Simulation summary

Compound & Case & Theory & Remark & Result \\
\hline
phosphorus adatom layer on the RuAl(110) surface exposing both aluminum and ruthenium & 1.01 nm² cell & RPBE//rev-vdW-DF2 & not checked against measurements; at best metastable in rev-vdW-DF2 & E_f per adsorbate at 16.8 nm⁻² (average, referenced to PH3(g) and H2(g)) -0.39 eV \\
reaction 27 HfSi(s) + Hf(CH3O)(MeCp)2(CH3)(g) → 27/2 HfSi2(s) + 1/2 HfO2(s) + 14 HfC(s) + 10 H2(g) & - & rev-vdW-DF2 & this method missed its lab check, putting depositions too far uphill & ΔE_rxn (electronic) -8.30 eV; reaction free energy at 200 °C with each gas at 1 bar -15.60 eV; reaction free energy at 300 °C with each gas at 1 bar -16.57 eV; reaction free energy at 400 °C with each gas at 1 bar -17.59 eV \\
R3m InGaZnO4 with 25% of the Zn atoms replaced by Ti (3.1×10²¹ cm⁻³) & crystal with Ga and Zn in separate layers, periodic array of neutral dopants, at the undoped r2SCAN lattice, site symmetry m, no spin-orbit coupling & HSE06 on r2SCAN geometries & not checked against measurements; another form is close in energy, and other methods may prefer it; the valence band edge is ill-defined & shift of the lowest majority-spin VBM-derived level upon doping -2.032 eV; majority-spin spectral weight of the lowest VBM sublevel 9 %; majority-spin VB edge shift (doped − undoped), second-lowest split level -0.935 eV; majority-spin spectral weight of the second-lowest level of the split valence band edge 24 %; change in energy on doping of the third-lowest level split from the valence band edge, majority spin -0.704 eV; spectral weight of the third-lowest VBM-derived level (majority spin) 9 % \\
α-quartz SiO2 & C-F pair (C_{Si}–F_{O}), net spin 0 μB at charge +1 and 1 μB at charge 0, in a metastable form at charge +1 & HSE06 hybrid DFT & it has rearranged away from the named sites; other motions may carry the capture; such barriers missed their lab check, and real ones can be far lower & Marcus-theory energy barrier to electron capture, initial charge +1 0.03 eV \\